We ran r2SCAN on MgRhZn in Amm2 and found that its mean density of states in a window of roughly ±0.2 eV centred on EF is 0.244 states/eV per atom.

When MgY2GeN4 in #121 is calculated with PBEsol, the C13 is 110.9 GPa, the C33 is 117.5 GPa, the C44 is 43.08 GPa, the Poisson's ratio (Voigt–Reuss–Hill average) is 0.382, the longitudinal wave velocity of the polycrystalline aggregate is 5.871 km s⁻¹ and the isotropic aggregate VS is 2.570 km s⁻¹.

When Nb2Cr3Co in R-3m is calculated with r2SCAN, the bulk modulus K is 242 GPa.

When MgPb4SSe4 in #160 is calculated with AM05 (remark: doubtful: it includes the strain energy of another functional's geometry), the E_form is -0.49 eV/atom.

We ran PBEsol on the cesium sodium rhodium chloride CsNa2RhCl6 in #148 (remark: doubtful) and found that its hole eff. mass (directional harmonic avg.) is 3.782 m0.

We ran HSE06 on CaAuMgSi2 in I-4m2 and found that its cell volume per atom is 19.4 Å3/atom.

We ran r²SCAN+SOC on Cs4TlICl4 in #87 and found that its cell volume per atom is 43.5 Å3/atom.

When In2Ga3P2As3 in #44 is calculated with PET-MAD-S 1.6 (machine-learned potential), the softest optical mode frequency at q = 0 (negative if unstable) is 51.19 cm^-1.

When the zinc germanide ZnGe in #12 is calculated with r2SCAN (remark: doubtful: it relaxed to a cell whose proportions differ from the given one's by over 8%), the mean density of states in a window of roughly ±0.2 eV centred on EF is 0.183 states/eV per atom, the mean carrier speed at the Fermi energy is 9.850 10⁵ m/s, the ħω_p (directional average) is 5.466 eV and the (ρλ)_avg over directions is 18.76 10⁻¹⁶ Ω m².

We ran PET-OMat-S (machine-learned potential) on Ta2FeCoNi4 intermetallic in #65 and found that its E_form is -0.25 eV/atom.

We ran LDA on Cu4AlSn intermetallic in #216 (remark: doubtful) and found that its mean density of states in a window of roughly ±0.2 eV centred on EF is 0.254 states/eV per atom.

When Na2InSbBr6 in #146 is calculated with PBEsol, the one-third of the trace of the high-frequency dielectric tensor is 4.957 and the mean long-wavelength refractive index is 2.226.

We ran HISS on ScNi4Cu intermetallic in #216 (remark: without LO-TO splitting) and found that its top zone-centre optical mode is 397 cm^-1.

We ran HSE06 on the niobium cobalt silicide NbCo2Si2 in #139 and found that its calculated Eg is 0.00 eV.

We ran r2SCAN on NiAu in R-3m and found that its cell volume per atom is 14.5 Å3/atom.

When the rubidium copper hafnium sulfide Rb2Cu2HfS4 in #21 is calculated with PBEsol, the softest optical mode frequency at q = 0 (negative if unstable) is 52.97 cm^-1.

When Cu3Au-type CrPt3 (-1.5% biaxial strain in the (001) plane) is calculated with LAK (remark: doubtful), the mean carrier speed at the Fermi energy is 3.005 10⁵ m/s.

We ran HSE06 on ZrAu intermetallic in #129 (remark: without LO-TO splitting) and found that its top zone-centre optical mode is 220 cm^-1.

We ran GW (G₀W₀@r²SCAN) on the gallium scandium indium nitride GaSc2In2N5 in #12 and found that its calculated lowest direct bandgap is 2.391 eV.

When the magnesium zinc telluride MgZn2Te3 in #115 is calculated with PBEsol (remark: without LO-TO splitting), the top zone-centre optical mode is 303 cm^-1.

We ran LDA on C54 RuAl2 and found that its relative total energy (I4/mmm phase taken as zero) is -32.17 meV per atom.

We ran revPBE0 on KBa2AsO5 in Immm and found that its calculated Eg is 4.57 eV.

We ran r2SCAN on KH2N in #11 and found that its ⟨d⟩ from the K site to its 9 NNs is 2.826 Å.

When Co2GeS4 in #121 is calculated with PET-OMat-S (machine-learned potential) (remark: doubtful: it relaxed to a cell whose proportions differ from the given one's by over 8%), the E_form is -0.23 eV/atom.